Calculated properties

formula  space group  system  theory  WF [eV]  experimental value
ZrCd7  Fm-3m  (110) surface  DFT (r2SCAN)  3.97  -
ScPd2Si2  I4/mmm  (103) surface  DFT (r2SCAN)  4.35  -
ErPbH  P-6m2  (11-20) surface  r²SCAN+rVV10  3.34  -
TiNiPt6  P4/mmm  (201) surface  DFT (r2SCAN)  5.26  -
Ti2Cu3  I4/mmm  (107) surface  DFT (r2SCAN)  4.03  -
Te3Se  C2/m  (20-3) surface  r²SCAN+rVV10  5.01  -
Fe3NiSi  P213  (100) surface  DFT (r2SCAN)  4.42  -
La12Ni6Zn  Im-3  (110) surface, no spin  DFT (r2SCAN)  2.72  -
AcSb  Fm-3m  (100) surface  r²SCAN+rVV10  3.81  -
Y4GeS3  R-3m  (01-15) surface  DFT (r2SCAN)  3.22  -
Sm2CoGa8  P4/mmm  (112) surface, no spin  DFT (r2SCAN)  3.93  -
La4In  I4/m  (100) surface  DFT (r2SCAN)  2.57  -
PrPd2Si  Pnma  (110) surface  DFT (r2SCAN)  3.55  -
C15 CaPt2  -  (111) surface  DFT (r2SCAN)  3.03  -
HfZr2Rh3  P-3m1  (10-10) surface  DFT (PBEsol)  3.68  -
TiCu2P  I41/amd  (116) surface  DFT (r2SCAN)  4.51  -
La3Th3Si4  Amm2  (010) surface  DFT (r2SCAN)  2.76  -
Hf2TaGe2  P4/mbm  (111) surface  DFT (r2SCAN)  4.26  -
LaNiGa  Pnma  (010) surface, no spin  DFT (r2SCAN)  3.22  -
Ni3PtSi4  P21/m  (210) surface, no spin  DFT (r2SCAN)  5.19  -
CaCu5-type LaNi5  P6/mmm  (21-31) surface  DFT (r2SCAN)  3.74  LaNi5 (phase not stated): work function = 3.47 eV (1200 to 1450 K, thermionic, at maximum emission current, thermionic emission)
YFe2Si2  I4/mmm  (116) surface, no spin  DFT (PBEsol)  4.06  -
Pm2RhSi3  P6/mmm  (20-21) surface  DFT (r2SCAN)  3.70  -
orthorhombic NiGe  -  (011) surface, no spin  DFT (r2SCAN)  4.74  -
SrAg2Ge2  I4/mmm  (110) surface  DFT (r2SCAN)  3.75  -
VRh8  I4/mmm  (301) surface  DFT (r2SCAN)  5.01  -
Hf6Zn7  R-3m  (20-25) surface  DFT (r2SCAN)  3.87  -
Tb3CoNi  C2/m  (20-1) surface  DFT (r2SCAN)  2.77  -
Ir3Zn2Si  P-3m1  (10-10) surface  DFT (r2SCAN)  4.90  -
TiFePt2  P4/mmm  (221) surface  DFT (r2SCAN)  4.49  -
MnSn4  I4/mmm  (116) surface  r²SCAN+rVV10  4.24  -
Ni3Ir2  R-3m  (01-12) surface  DFT (r2SCAN)  5.01  -